Computed values

fluorite CaF₂, defect pair of La substituting for Ca and interstitial H, 0 charge state, point group C4v; RPBE at r²SCAN's lattice; hydrogen–lanthanum bond distance in the defect center: 2.295 Å
zinc-blende BN, interstitial C, net charge -1, 1 unpaired e⁻, 1E20 defects/cc, free-carrier scattering omitted; r²SCAN + T-matrix and Boltzmann transport (remark: this method missed its lab check on dopants that give free carriers; the defect's scattering is probably a little low; leaves out scattering by the defect's spin or reorientation); κph at T = 200 K: 708 W/(m K); κph at T = 400 K: 314 W/(m K); κph at T = 600 K: 254 W/(m K)
nickel silicide (NiSi) (space group Pnma), V_Si–Br complex, 6 Ni and 2 Si around Br, counting Si vacancy formation relative to pure Si, Br supplied by HBr with loss of H₂; RPBE on rescaled r²SCAN geometries (remark: not checked against measurements); solution energy without ZPE correction: 3.79 eV; zero-point-corrected dissolution energy (zero-point term from r²SCAN): 3.80 eV
an isolated pair of neutral Re and Os atoms, lowest electronic state found, relative to the separate atoms; scalar-relativistic MP2 (remark: not checked against measurements; lacks spin-orbit coupling, which matters here; less sure, as one determinant describes the pair poorly); energy relative to the separated atoms at R = 2 Å: -3.717 eV